Simulation summary

silylated SiO₂ (α-cristobalite, (101) face) with 2.4 –OSi(CH₃)₃ and 2.4 residual OH per nm², surface C atom (bonded to 3 H, and to S of the adsorbate; 1.2 Å below the adsorbate-free surface's top heavy atom) beside reacted atomic S (turned into CH3S (with CH3 from the slab, on Si)), adsorbed at a surface density of 0.61 × 10¹⁴ per cm² by r2SCAN on r2SCAN+rVV10 geometries (remark: one of several forms of this termination; other products may be lower) → Bader atomic charge q(C) in the electronic ground state -0.13 e, net Bader charge of the core-ionized carbon atom, core-hole charge included -1.12 e
amorphous In-Zn oxide (In:Zn = 2:1), O atom (neighbours Zn at 1.95 Å (which has 4 O), Zn at 1.99 Å (4 O), In at 2.14 Å (5 O), In at 2.52 Å (6 O); 3.9 Å from the defect) at an O vacancy (charge +2; the missing O was bonded to 4 In; nearest metals In at 2.3 Å, In at 2.4 Å, In at 2.5 Å, In at 2.8 Å and Zn at 3.4 Å) by r2SCAN with half a core hole (remark: such values missed their lab check; a learned potential made the glass) → E_onset(with defect) − E_onset(without defect) for the same atom's O K-edge absorption 0.14 eV, O K-edge XAS centroid shift vs. the same atom in the defect-free structure -0.11 eV
gaseous Zr(GeH3)(NMe2)3⁺, doublet, cation of: tris(dimethylamido)(germyl)zirconium by ωB97X-D3(BJ) → ZPVE 7.385 eV
Zn₂SnO₄ (P₄₁₂₂) with Sb at 1.5×10²¹ cm⁻³ on 6.25% of Zn sites, periodic neutral impurity centers of point group 2, first coordination shell of 4 O, pristine r2SCAN lattice vectors, non-SOC calculation by HSE06 on r2SCAN geometries (remark: not checked against measurements) → rigid-band Fermi level above the CBM of the pristine host at the same electron density 1.385 eV, rigid-band density of states at the Fermi level of the undoped host at the same electron concentration 2.2e+21 per eV per cm³
tetragonal GeO₂, copper at the germanium position (Cu_Ge), charge +1, spin 2, about C2v symmetry, nucleus: O with 3 Ge at 1.87 to 1.90 Å, 4.34 Å from the atom with the most spin, mean of 2 alike by r2SCAN on HSE06 geometries (remark: not a gapped ground state in this method) → ¹⁷O nuclear quadrupole coupling e²Qq/h 7.87 MHz, N↑ − N↓ in the atom's Voronoi cell 0.022 electrons
Si•(O₂Si) dangling bond near the Si(111)/SiO₂ boundary, 1.4 Å into the amorphous SiO2 from interface 1, total charge 0, reaction: Si-H + HF → Si-F + H2 by r2SCAN+rVV10 (remark: one path at one site in one model; the products have a lower arrangement; not checked against measurements) → activation energy of the reverse reaction 1.96 eV, ΔE_rxn -0.98 eV
Ge(001)-(2×1)-H surface, reaction GeH3SiH3(g) + H* → GeH3* + SiH4(g) (exchange with a surface group; the two bonds swap partners) at a surface Sn atom next to Ge, 2.56 nm² surface cell by transition-state theory on rev-vdW-DF2//r2SCAN+rVV10 (remark: not checked against measurements) → decadic logarithm of the rate per available site in 1/s, from the gas phase over the barrier, at 1 Torr and 300 °C -8.5, decadic logarithm of the rate per available site in 1/s, from the gas phase over the barrier, at 1 Torr and 400 °C -6.9, decadic logarithm of the rate per available site in 1/s, from the gas phase over the barrier, at 1 Torr and 500 °C -5.7, log k (base 10, s⁻¹) referenced to the adsorbed state, T = 300 °C 0.3, log k (base 10, s⁻¹) referenced to the adsorbed state, T = 400 °C 2.2, log k (base 10, s⁻¹) referenced to the adsorbed state, T = 500 °C 3.6
Rh_Ti in Ti(0001) (site depth 4.5 Å) by RPBE on rescaled rev-vdW-DF2 geometries (remark: the same calculation in rev-vdW-DF2 missed its lab check on pure metals; magnetic, but relaxed without spin) → Rh-for-Ti substitution energy vs. solid rhodium and titanium -0.99 eV
amorphous In-Ga oxide (In:Ga = 1:5), O atom (bonded to 3 Ga; 3.23 Å from the defect) at an O vacancy with two H 4.0 and 5.8 Å away (charge +2; as one H on metal and a hydroxyl; the missing O was bonded to 3 Ga; the metals nearest to the vacant site are Ga at 2.1 Å, Ga at 2.2 Å, Ga at 2.6 Å, Ga at 2.8 Å and Ga at 3.0 Å) by DFT (r2SCAN) (remark: such values missed their lab check; a learned potential made the glass; includes a lasting rearrangement of the glass) → ¹⁷O quadrupole coupling constant (C_Q) 4.80 MHz, quadrupolar asymmetry 0.27
bulk ZnTe (F-43m) in which 3.12% of the tellurium sites are occupied by iodine (impurity density 5.6×10²⁰ cm⁻³), periodic impurity array (q = 0), undoped r2SCAN+rVV10 latt. params., w/o SOC by LAK on r2SCAN geometries (remark: the same calculation in HSE06 missed its lab check) → theoretical E_g(doped) − E_g(undoped), taken between host-like band edges -0.014 eV
amorphous Ga2O3, reaction Ga-O + H2 → Ga-H + H-O of one molecule with one Ga-O bond, at one 1.84 Å bond picked as typical, with the attacked Ga bonded to 5 O, and the leaving O to 3 Ga at angles of 99° and 129° to the bond by rev-vdW-DF2 on r2SCAN+rVV10 geometries (remark: the same calculation in r2SCAN+rVV10 missed its lab check on reaction energies; a learned potential made the glass; the search is unsure in glasses with a metal; reducing the cations instead may be far more favourable; the attacked bond doesn't fully break) → reaction energy ΔE referenced to the isolated molecule and the bare glass, negative if favorable 0.99 eV
the aqueous cleavage of the Si-C bond of SiF3-CH2Cl (a cluster model of a low-k film, as made or after a plasma) by water, 3 further explicit waters, in pure water, associative path by PBE0-D3(BJ)/SMD//B3LYP-D4 (remark: this method missed its lab check; no saddle was found, so a constrained structure stands in for it) → Gibbs energy of activation Δ‡G for TS1 measured from the isolated reactants (formation of the Si-O bond, 25 °C) 22.8 kJ mol⁻¹
bare Ir(111), band of the antisymmetric C-H stretch of CH3 bonded to Si (6 modes per cell) at the reacting site after the step SiHMe3 → SiMe3* + H*, 1.0 nm² cell by r2SCAN+rVV10 (remark: not checked against measurements; the product may have lower forms) → IR intensity per cell from the dynamic dipole normal to the surface 28 km/mol
zinc blende GaN with Be on 4.17% of the cation sites and Sn on 4.17% of the cation sites, stress-free, one quasi-random Ga44Be2Sn2N48 cell by DFT (LDA) (remark: not checked against measurements) → a-axis lattice parameter 4.456 Å
TiAlN₂ (I4₁/amd, No. 141), osmium interstitial defect (Osᵢ), ordered alloy by RPBE on r2SCAN geometries (remark: not checked against measurements) → solution energy of Os relative to bulk Os 9.64 eV
bixbyite In₂O₃ (Ia-3, No. 206), magnesium at the indium position (Mg_In), S₆-symmetric defect with net charge -1 by HSE06 at r2SCAN's lattice → mean Mg–O distance (defect Mg to 6 O neighbours) 2.156 Å